Q: What does r2SCAN molecular dynamics give for one impact of a neutral 25 eV Cl atom on MoS2 in the monolayer limit (θ = 0° from the surface normal, impact parameters b1 = 1.44 Å and b2 = 1.89 Å (both top-layer S), T_slab = 0 K, depth = 0 at the topmost host atom, negative above) (remark: one trajectory, not a mean)?
A: The instantaneous penetration depth of the projectile at 29.9 fs is -0.29 Å, the instantaneous penetration depth of the projectile at 39.3 fs is 0.29 Å, the instantaneous penetration depth of the projectile at 182.4 fs is 0.59 Å, the instantaneous penetration depth of the projectile at 322 fs is -1.24 Å, the instantaneous penetration depth of the projectile at 489.9 fs is -3.05 Å and the instantaneous penetration depth of the projectile at 700.2 fs is -1.59 Å.

Task: estimate the LAK on r2SCAN geometries result for an In atom (bonded to 5 O; 2.96 Å from the defect) at an O vacancy (charge 0; the missing O was bonded to 1 In, 1 Ga and 1 Zn; nearest metals Ga at 1.7 Å, Zn at 1.7 Å, In at 2.2 Å, In at 3.0 Å and Zn at 3.3 Å) in amorphous In-Ga-Zn oxide (In:Ga:Zn = 2:1:3) (remark: such values missed their lab check, which had only other elements; a learned potential made the glass).
Answer: ¹¹⁵In NQCC (C_Q) 209 MHz

Task: estimate the DFT-HSE06 result for Li on Ge's site in rutile GeO2 [P42/mnm].
Answer: nearest-neighbor Li-O distance (charge state +1) 1.92 Å, Δr(Li) from the lattice site, q = +1 0.04 Å, nearest-neighbor Li-O distance (charge state 0) 1.89 Å, Δr(Li) from the lattice site, q = 0 0.09 Å, nearest-neighbor Li-O distance (charge state -2) 1.91 Å and Δr(Li) from the lattice site, q = -2 0.08 Å

Q: What does r2SCAN+rVV10 give for the reaction Hf(OiPr)* + 3 F* → Hf vacancy + HfF3(OiPr)(g) at a top Hf atom (originally bonded to 6 F; already out on the surface, 6.3 Å from its lattice site) on surface-fluorinated monoclinic HfO2(-111) (F coverage: 18.3 atoms/nm²) (restructured surface, 1.31 nm² supercell) (remark: not checked against measurements; a state may be metastable; the surface has many rebuilt forms, and lower ones may exist; the surface is metastable, as it has a lower form)?
A: The desorption energy of the etching product is 2.79 eV.